Calculated properties

Calculations on a Sn-on-Hf substitution in monoclinic HfO2 (charge +1, spin 1/2, about C1 symmetry, nucleus: O with 3 Hf at 2.03 to 2.16 Å, 2.82 Å from the atom with the most spin) with HSE06 yield an isotropic hyperfine parameter a for ¹⁷O of -7.16 MHz, an anisotropic part b of the ¹⁷O hyperfine interaction (A∥ = a_iso + 2b) of -8.69 MHz, a ¹⁷O nuclear quadrupole coupling e²Qq/h of -1.25 MHz, an EFG asymmetry parameter η of 0.57, a site spin magnetisation (Voronoi-cell integration) of 0.049 electrons and a l = 0 projected spin population in the atom's PAW sphere of 0.001 electrons.